| Compound | Space group | System | Functional | Remark | Result |
|---|---|---|---|---|---|
| zinc blende aluminum monophosphide | F-43m, #216 | vacant P lattice site, in the q = +1 charge state | PBEsol (partly with r2SCAN force constants) + T-matrix | not checked against measurements; the defect's scattering is probably a little low; a weak resonance can come from the cell's size; a lower structure may have been missed; this charge state may not be the stable one; rough, as an atom is too loosely held to be harmonic | resonant phonon-scattering frequency 1.8 THz |
| gas-phase DEA reaction CFBrI2 + e⁻ → CBrI2 + F⁻ | - | - | CCSD(T)//ωB97X-D3(BJ) | not checked against measurements | thermochemical threshold energy at 0 K 0.90 eV |